Within rev-vdW-DF2, the reaction RhH(CO)4* → Rh(CO)4* + H* on Rh(111) precovered with 6.0 CO per nm² (1.01 nm² cell) (remark: this method missed its lab check on clean surfaces' barriers; a ligand is bound by another atom than usual; the layer rearranges into a higher form than its reference, and a lower one may exist) is found to have an activation energy of the reverse reaction from the separately adsorbed products of 1.00 eV.
Er on C's site in cubic diamond (C) (charge +1, no free-carrier scattering, 1e20 defects/cm³, 300 K, relaxation-time approximation) was studied in r²SCAN + T-matrix and Boltzmann transport (remark: this method missed its lab check on dopants that give free carriers; may not be converged in the phonon mesh; rough, as its electronic state depends on the k-points; its structure depends on the supercell's size), where its frequency at which the cumulative κ_L reaches 50% of its total equals 13 THz and its phonon MFP at 50% thermal conductivity accumulation equals 83 nm.
Within transition-state theory on rev-vdW-DF2//r²SCAN+rVV10, the etch step (*O)3SiCl + Cl2(g) → (*O)2SiCl2 + *OCl (Cl2 breaking the Si-O back bond) on α-cristobalite SiO2(101) with 4.9 Cl per nm² (1.63 nm² cell) (remark: r2SCAN+rVV10 missed its lab check on barriers; a lower path may exist) is found to have a log₁₀ of the barrier-crossing rate (s⁻¹ per free site) from the gas phase at 25 °C and 1 Torr of -41.2, a log₁₀ of the barrier-crossing rate (s⁻¹ per free site) from the gas phase at 250 °C and 1 Torr of -22.8, a log₁₀ of the barrier-crossing rate (s⁻¹ per free site) from the gas phase at 600 °C and 1 Torr of -12.8, a log₁₀ of the surface reaction rate constant k (s⁻¹) from the adsorbed state at 25 °C of -35.3, a log₁₀ of the surface reaction rate constant k (s⁻¹) from the adsorbed state at 250 °C of -15.4 and a log₁₀ of the surface reaction rate constant k (s⁻¹) from the adsorbed state at 600 °C of -4.8.
A Hf atom (bonded to 7 O at 2.05 to 2.40 Å and 1 F at 2.69 Å; bonded to the added F; 3.2 Å into the monoclinic HfO2(010) from the electrode's outer plane) at interstitial F (0.6 Å outside the electrode's outer plane) in a stack of TiN(001)/m-HfO2(010)/TiN(001) stack with 7.5 extra O atoms per nm² was studied in LAK ΔSCF on r²SCAN geometries (remark: atoms' shifts narrowly missed their lab check; one small model of the interface; includes a wider rearrangement of the stack; atoms move off their sites; the shift's zero is unsure by a few tenths of an eV; the frozen core made Hf's shifts 21% too large in test molecules), where its binding-energy shift of the Hf 4f photoelectron line from its mean position in defect-free m-HfO2(010) at 3–5.5 Å from the metal equals -0.11 eV.
interstitial H near the interface of HfSiO4 on Si(001) (0.1 Å into the Si from interface 2, the lower (001) face of Si against HfSiO4, bonded to 1 O at charge +1, bonded to 1 Si at charge -1) was studied in r2SCAN (remark: one site in one model; a metastable level in HSE06; its rebonding leaves an atom further out short of a bond; the same calculation in HSE06 missed its lab check), where its (+1/0) charge transition level above the Si VBM equals 0.63 eV and its (0/-1) charge transition level above the Si VBM equals 0.31 eV.
Within r²SCAN on r²SCAN+rVV10 geometries, intact adsorbed Hf(OMe)4 on hydroxylated monoclinic ZrO2(-111) surface (4.5 bridging OH/nm²) (surface concentration Γ = 0.75 nm⁻²) (remark: a bond of the surface opens) is found to have an adsorption-induced vacuum level shift ΔE_vac (relative to the surface without adsorbate) of -0.26 eV.
The removal of one surface atom as Ag(g) on S/Ag(111) with 1.2 S atoms nm⁻² adsorbed on the originally clean surface (surface unit cell of 0.86 nm²) was studied in r²SCAN+rVV10 (remark: not checked against measurements; an upper bound), where its energy cost of removal at the easiest site found, with any ligands abstracted from the surface equals 3.46 eV.
the reaction Al(Me-amd)* → Al* + Me-amd* on Al/Cu-terminated θ-CuAl2(101) (Me-amd: N,N'-dimethylacetamidinate) was studied in rev-vdW-DF2 (remark: this method puts whole depositions too far uphill), where its ΔE of reaction with adsorbates at infinite separation equals 0.17 eV.